HISS gives an S vacancy with added F near the interface of amorphous HfO2 on monolayer WS2 (1.5 Å into the monolayer WS2 from interface 1) (remark: one site in one model; a metastable level in HSE06; includes a wider rearrangement of the stack; its depth differs with its charge; the same calculation in HSE06 missed its lab check) a trap energy above the valence band of 1L WS2, -1/-2 transition of 1.84 eV.
r2SCAN+rVV10//rev-vdW-DF2 predicts that SiH3SiHSiH3 adsorbed on Cl-precovered (9.0 nm⁻²) Si-terminated CoSi2(111) (surface cell area 1.12 nm²) (remark: the same calculation in rev-vdW-DF2 missed its lab check on clean surfaces; the layer rearranges into a higher form than its reference, and a lower one may exist; may include a further rebuilding of the surface) has a formation energy relative to SiH4(g) and H2(g) of 0.81 eV.
a mean-field microkinetic model on r2SCAN+rVV10//rev-vdW-DF2 (worse than guessing on published processes) gives MoSi2 thermal ALD using Mo(CO)6 as the first precursor and Si3H8 as the second, on the Mo/Si-terminated tetragonal MoSi2(110) substrate (doses: 10 Pa for 2 s then 100 Pa for 10 s, with 5 s purges) (remark: this model missed its lab check; growth from the precursor alone may be false; the model has no sink for the precursor's carbon, so any that stays limits growth; unlimited, CVD-like growth from an endless supply of gas, with solid C favoured) a net per-cycle Mo growth at 300 °C of 2.3 atoms/nm² and a net per-cycle Si growth at 300 °C of 4.6 atoms/nm².
HSE06 on r2SCAN geometries predicts that an H atom (neighbours Ga at 1.63 Å (which has 3 O), Zn at 1.80 Å (3 O); nearest O at 2.83 and 2.89 Å) at an O vacancy holding two H (charge +2; as one H on metal and a hydroxyl; the missing O was bonded to 1 In, 1 Ga and 2 Zn; nearest metals Ga at 1.9 Å, Zn at 2.0 Å, In at 2.6 Å, Ga at 3.3 Å and Zn at 3.5 Å) in amorphous multicomponent oxide with In, Ga and Zn cations in a mole ratio of 1:1:4 (remark: such values missed their lab check, which had only other elements; a learned potential made the glass; the structure isn't a minimum in HSE06) has a ²H C_Q of 0.064 MHz and an electric-field-gradient (EFG) asymmetry η of 0.46.
HSE predicts that Co_Si in 3C-silicon carbide [F-43m] (3C polytype, charge 0, spin 1/2, about Cs symmetry, nucleus: Si with 4 C at 1.88 to 1.90 Å, 3.08 Å from the atom with the most spin, mean of 2 alike, the lower in isotropic coupling's size of 2 such) (remark: the isotropic part lacks core polarization) has an eigenvalue of A(²⁹Si) closest to zero of -8.33 MHz, a ²⁹Si principal hyperfine coupling constant (intermediate in magnitude) of -9.56 MHz and a silicon-29 hyperfine interaction along the principal axis of strongest coupling of -11.4 MHz.
harmonic transition-state theory on rev-vdW-DF2 predicts that the reaction SiHCH3* → SiCH3* + H* on Si/Ti-terminated C54-TiSi2(131) (axes a < b < c) (remark: this method missed its lab check on barriers) has a log10 k_fwd (s⁻¹) at 200 °C of 10.4, a log10 k_fwd (s⁻¹) at 300 °C of 10.9, a log10 k_fwd (s⁻¹) at 400 °C of 11.3 and a log10(k_rev/s⁻¹) at 300 °C, per site at unit coverages of 11.1.
HSE06 ΔSCF on r2SCAN+rVV10 geometries predicts that a surface Al atom (bonded to 4 N; level with the adsorbate-free surface's top heavy atom) beside reacted F2 (split into 2 × F (on Al)) on clean AlN(10-10) (areal coverage of 1.08 per square nanometer) (remark: its lab check passed, but had no case like this; its calibration, in a metal, may not carry over; other products may be lower) has an Al 2p3/2 core ionization energy (relative to the vacuum level of the surface with no adsorbate, calibrated using one experimental peak) of 77.75 eV.
ωB97M(2) with measured sublimation enthalpies gives the reaction W(C6H6)2(g) + 18 CH3CH(CH3)OH(g) → W(s) + 18 CH3C(CH3)O(g) + 12 CH4(g) (remark: the same calculation in ωB97M-V missed its lab check) an enthalpy change of the reaction at 298 K of -2.27 eV.